Within MACE-MPA-0 (machine-learned potential), a neutral Ga vacancy in AlGaMgO4 [R3m] (28-atom cell, from the pure elements) is found to have a formation energy of 7.41 eV.
A neutral S monovacancy (VS) in ordered GaSe0.75S0.25 [No. 156] (32-atom cell, chemical potentials of the pure elements) was studied in r²SCAN+rVV10 (remark: doubtful: it includes the strain energy of another functional's geometry), where its formation energy equals 3.69 eV.
Within DFT-PBE, a neutral Sb monovacancy (VSb) in ordered InAs0.5Sb0.5 [No. 115] (32-atom cell, chemical potentials of the pure elements) (remark: doubtful) is found to have a formation energy of 1.91 eV.
A neutral N vacancy in MoN [P63/mmc] (32-atom cell, Mo-rich) was studied in DFT-PBEsol, where its formation energy equals 0.50 eV.
Within WC, a neutral O interstitial (O_i) in stishovite (silicon(IV) oxide) [No. 136] (-3.6% biaxial (001) strain, 24-atom supercell, Si-rich conditions) (remark: doubtful: it includes the strain energy of another functional's geometry) is found to have a formation energy of 9.62 eV.
A neutral Se vacancy (site 2 of 4) in Pb6SnSe7 [I4/mmm] (28-atom cell, from the pure elements) was studied in WC (remark: doubtful: it includes the strain energy of another functional's geometry), where its formation energy equals 2.32 eV.
A neutral W monovacancy (VW) (site 1 of 3) in ordered W0.75Mo0.25Ge0.25Si1.75 [No. 8] (36-atom cell, chemical potentials of the pure elements) was studied in r²SCAN+rVV10 (remark: doubtful: it includes the strain energy of another functional's geometry), where its formation energy equals 3.17 eV.
Within LAK, a neutral Cu interstitial in HfGeZrTiO8 [C2] (24-atom cell, from the pure elements) (remark: doubtful: it includes the strain energy of another functional's geometry) is found to have a formation energy of 5.16 eV.
A neutral Ge monovacancy (VGe) (next to 4 Si) in ordered Sn0.25Si1.25Ge0.5C [No. 1] (24-atom cell, chemical potentials of the pure elements) was studied in rev-vdW-DF2, where its formation energy equals 0.23 eV.
Within rVV10, neutral interstitial H (H_i) in NbMoTe4 [No. 187] (24-atom cell, chemical potentials of the pure elements) is found to have a formation energy of -0.76 eV.
A neutral O monovacancy (VO) (site 3 of 6) in MgCd3Zn2O6 [No. 156] (36-atom cell, chemical potentials of the pure elements) was studied in MACE-MPA-0 (machine-learned potential), where its formation energy equals 3.56 eV.
A neutral Mg monovacancy (VMg) (4-fold site) in ordered Mg2Zr0.5Ti0.5O4 [No. 12] (28-atom cell, chemical potentials of the pure elements) was studied in MACE-MPA-0+D3(BJ) (machine-learned potential), where its formation energy equals 8.30 eV.